First-principles data

| formula | symmetry | method | result |
|---|---|---|---|
| NiVSe4 | P2/m | r2SCAN+rVV10 | mean Bader basin volume (Ni) 10.2 Å³; mean Bader basin volume (V) 9.7 Å³; mean Bader basin volume (Se) 25.5 Å³ |
| MnTi3 | Cmcm | r2SCAN | mean Bader basin volume (Ti) 14.7 Å³; mean Bader basin volume (Mn) 21.7 Å³ |
| As2HfSc | R-3m | r2SCAN | mean Bader basin volume (Sc) 11.0 Å³; mean Bader basin volume (Hf) 14.1 Å³; mean Bader basin volume (As) 27.4 Å³ |
| Hf2CoNi6 | C2/m | r2SCAN | mean Bader basin volume (Hf) 12.8 Å³; mean Bader basin volume (Co) 11.7 Å³; mean Bader basin volume (Ni) 12.5 Å³ |
| dhcp Sm | - | r2SCAN | mean Bader basin volume (Sm) 33.8 Å³ |
| Sr3Zn2 | Immm | r2SCAN | mean Bader basin volume (Sr) 28.5 Å³; mean Bader basin volume (Zn) 49.4 Å³ |
| AgP10 | P-1 | r2SCAN+rVV10 | mean Bader basin volume (Ag) 22.2 Å³; mean Bader basin volume (P) 21.7 Å³ |
| Pt3YZn2 | P63/mmc | r2SCAN | mean Bader basin volume (Y) 13.9 Å³; mean Bader basin volume (Pt) 21.2 Å³; mean Bader basin volume (Zn) 12.0 Å³ |
| Cu2F5K | Imma | r2SCAN+U | mean Bader basin volume (K) 19.5 Å³; mean Bader basin volume (Cu) 9.9 Å³; mean Bader basin volume (F) 14.2 Å³ |
| La2PdN2 | I4/mmm | r2SCAN | mean Bader basin volume (La) 19.6 Å³; mean Bader basin volume (Pd) 22.6 Å³; mean Bader basin volume (N) 13.9 Å³ |
| At2Ce2Pb | P-3m1 | r2SCAN+rVV10 | mean Bader basin volume (Ce) 24.6 Å³; mean Bader basin volume (Pb) 45.9 Å³; mean Bader basin volume (At) 54.6 Å³ |
| Ag3Zn5 | Cmmm | r2SCAN | mean Bader basin volume (Ag) 17.6 Å³; mean Bader basin volume (Zn) 13.7 Å³ |
| Ti5TaRh4 | P4/mmm | r2SCAN | mean Bader basin volume (Ti) 10.0 Å³; mean Bader basin volume (Ta) 21.8 Å³; mean Bader basin volume (Rh) 20.2 Å³ |
| C6NbTi5 | C2/m | r2SCAN | mean Bader basin volume (Ti) 7.8 Å³; mean Bader basin volume (Nb) 10.4 Å³; mean Bader basin volume (C) 12.4 Å³ |
| Bi2GePd8 | Immm | r2SCAN | mean Bader basin volume (Pd) 17.2 Å³; mean Bader basin volume (Ge) 12.5 Å³; mean Bader basin volume (Bi) 19.5 Å³ |
| Ca2Pd3Sb4 | I4/mmm | r2SCAN | mean Bader basin volume (Ca) 14.7 Å³; mean Bader basin volume (Pd) 22.0 Å³; mean Bader basin volume (Sb) 29.0 Å³ |
| LaPtSiSn | P21/m | r2SCAN | mean Bader basin volume (La) 22.6 Å³; mean Bader basin volume (Pt) 24.6 Å³; mean Bader basin volume (Sn) 30.2 Å³; mean Bader basin volume (Si) 12.9 Å³ |
| Sc2AgAl8 | P4/mmm | r2SCAN | mean Bader basin volume (Sc) 11.6 Å³; mean Bader basin volume (Ag) 30.9 Å³; mean Bader basin volume (Al) 17.3 Å³ |
| C9H11AlO2S | P-1 | r2SCAN+rVV10 | mean Bader basin volume (Al) 4.5 Å³; mean Bader basin volume (H) 7.0 Å³; mean Bader basin volume (C) 11.9 Å³; mean Bader basin volume (O) 16.5 Å³; mean Bader basin volume (S) 24.5 Å³ |
| AgPd2F6 | C2/m | r2SCAN | mean Bader basin volume (Ag) 17.1 Å³; mean Bader basin volume (Pd) 18.8 Å³; mean Bader basin volume (F) 14.0 Å³ |
| O5SrTiV | C2/c | r2SCAN+U | mean Bader basin volume (Sr) 16.4 Å³; mean Bader basin volume (Ti) 6.9 Å³; mean Bader basin volume (V) 8.4 Å³; mean Bader basin volume (O) 14.4 Å³ |
| Hf2IrPd | Cmcm | r2SCAN | mean Bader basin volume (Hf) 13.4 Å³; mean Bader basin volume (Ir) 25.5 Å³; mean Bader basin volume (Pd) 20.8 Å³ |
| Rh2SbY5 | I4/mcm | r2SCAN | mean Bader basin volume (Y) 18.8 Å³; mean Bader basin volume (Rh) 32.4 Å³; mean Bader basin volume (Sb) 42.9 Å³ |
| SrLaTi2O6 | Pc | r2SCAN+U | mean Bader basin volume (Sr) 15.4 Å³; mean Bader basin volume (La) 17.7 Å³; mean Bader basin volume (Ti) 7.2 Å³; mean Bader basin volume (O) 12.5 Å³ |
| B4OsTb | Pbam | r2SCAN | mean Bader basin volume (Tb) 13.6 Å³; mean Bader basin volume (Os) 15.2 Å³; mean Bader basin volume (B) 8.2 Å³ |
| CaIrAuGa2 | P4/nmm | r2SCAN | mean Bader basin volume (Ca) 13.9 Å³; mean Bader basin volume (Ir) 27.5 Å³; mean Bader basin volume (Au) 24.7 Å³; mean Bader basin volume (Ga) 15.2 Å³ |
| HN3 | Cc | r2SCAN+rVV10 | mean Bader basin volume (N) 14.2 Å³; mean Bader basin volume (H) 2.6 Å³ |
| MnOS4Zn4 | Cm | r2SCAN | mean Bader basin volume (Zn) 12.5 Å³; mean Bader basin volume (Mn) 13.5 Å³; mean Bader basin volume (O) 14.4 Å³; mean Bader basin volume (S) 25.6 Å³ |
| SbO(AsO4) | P212121 | r2SCAN | mean Bader basin volume (Sb) 8.7 Å³; mean Bader basin volume (As) 7.5 Å³; mean Bader basin volume (O) 15.3 Å³ |
| As3La2Y | P-3m1 | r2SCAN+rVV10 | mean Bader basin volume (La) 22.6 Å³; mean Bader basin volume (Y) 16.2 Å³; mean Bader basin volume (As) 35.0 Å³ |
| C6H6Cl2N2Pt | P21/c | r2SCAN+rVV10 | mean Bader basin volume (Pt) 20.6 Å³; mean Bader basin volume (C) 10.2 Å³; mean Bader basin volume (N) 12.4 Å³; mean Bader basin volume (H) 5.3 Å³; mean Bader basin volume (Cl) 30.4 Å³ |
| Ba6S5 | C2/m | r2SCAN+rVV10 | mean Bader basin volume (Ba) 31.3 Å³; mean Bader basin volume (S) 37.3 Å³ |